Crystal; Space group; System; Functional; Remark; Result; observed
Y12Ni6Ag; Im-3; (110) surface; r2SCAN; on (110), C next to Y, H to Ni and Y; "barrier to splitting adsorbed CH4 in r2SCAN 0.82 eV; barrier to splitting gaseous CH4 in r2SCAN 0.623 eV; energy of CH4's fragments side by side in r2SCAN -1.19 eV; transition-state energy for splitting CH4 in r2SCAN 0.62 eV"; -
Ag2Pd3Ba (110); #65; -; r2SCAN; -; surface energy 1.08 J/m²; -
TcPbO3; #227; -; the study of a magnetic slab (r2SCAN); -; calculated gap in one spin of a magnetic metal's face 0.00 eV; -
Sn3Ti2O10; #35; -; an optimally tuned hybrid (PBE-based, with a spin-orbit correction); -; calculated excess of the least direct gap over the band gap, by the optimally tuned hybrid 0.00 eV; -
Li2C2O4; P21/c; -; r2SCAN; -; volume 9.6 Å³ per atom; -
SnCd6O8; #225; -; HSE06; -; calculated band gap 1.44 eV; -
Be3Ni4Ge; #123; -; r2SCAN+rVV10; -; formation energy -0.36 eV per atom; -
BiLa2Te (10-17); #166; -; r2SCAN+rVV10; -; surface energy 0.81 J/m²; -
VLiP2Se6; #5; -; r2SCAN+rVV10; the magnetic order is undecided; "largest atomic moment 1.80 μB; magnetisation 0.10 T; lead of parallel spins over the best other order 0.0 meV per magnetic atom"; -
HfAg3NaS4; #215; -; HSE06; -; "calculated least direct gap 2.97 eV; density 4.66 g/cm³; energy above competing phases 21 meV/atom"; -
HgMg2Se3; #36; -; r2SCAN+rVV10; -; volume 27.0 Å³ per atom; -
AlGa2Ti4Ge5; #119; F_i center; r2SCAN; -; "binding energy of one added F atom 1.84 eV; volume that one added F atom takes up 14.1 Å³; change of the cell's net moment with one F atom added 0.00 μB"; -
CuMg2InS4; I-42m; -; r2SCAN; -; "shear modulus 23 GPa; Young's modulus 62 GPa"; -
W; Pm-3n; (111) surface; r2SCAN; -; work function 4.34 eV; W (Im-3m): work function 4.3 eV (single crystal, (111) face, thermionic emission)
cubic LaAlO3; Pm-3m; -; HSE06; -; "complexity factor of the electrons in HSE06 2; electron mass in HSE06, in the lightest direction 0.47 mₑ; electron mass in HSE06, in the heaviest direction 0.47 mₑ; least vertical distance from the electrons' band to the next, near its edge, in HSE06 0.00 eV; assured complexity factor of the electrons in HSE06 2; assured density-of-states mass of the electrons in HSE06 0.73 mₑ"; -
Sr2IrO5; Pnma; -; r2SCAN; -; "largest atomic moment 1.03 μB; magnetisation 0.00 T; lead of parallel spins over the best other order -53 meV per magnetic atom"; -
Cu4Zr3Ge6; #139; Ni_i center; r2SCAN; -; "binding energy of one added Ni atom 0.53 eV; volume that one added Ni atom takes up 8.1 Å³; change of the cell's net moment with one Ni atom added 0.00 μB"; -
Bi2O2(SO4); C2/c; (10-1) surface; band alignment (HSE06, as a correction to r2SCAN+rVV10); about 0.9 eV more on a face of like energy; "limiting barrier from rutile TiO2 by HSE06 -1.83 eV; barrier for holes from rutile TiO2 by HSE06 -1.83 eV"; -
Cd2ZnTe2Se; Imm2; -; r2SCAN+rVV10; -; volume 30.1 Å³ per atom; -
MoNb4In3Bi8O28; #1; -; r2SCAN; -; formation energy -1.95 eV per atom; -
Ti3O5; Cmcm; (001) surface, slab: large; r2SCAN; -; adsorption energy of CO by r2SCAN -1.124 eV; -
Ni9NbSc2; #123; -; r2SCAN; -; volume 12.2 Å³ per atom; -
Ga2S3 (gallium(III) sulfide); #166; -; r2SCAN+D4; -; magnetic moment 0.00 μB per atom; -
Hg2Ti5C3; #166; -; r2SCAN; -; bulk modulus 153 GPa; -